Calculated properties

rhombohedral Ta₃Nb₄Co₆(101̄1) surface (R3̄m, #166), 4.2-Å-thick slab by PET-OMat-S (machine-learned potential) => surface energy 2.6 J m-2
tetragonal NbRh₅In₄(101) surface (P4/mmm, #123), 11.9-Å-thick slab by vdW-DF3-opt2 (remark: doubtful: it includes the strain energy of another functional's geometry) => surface energy 1.9 J m-2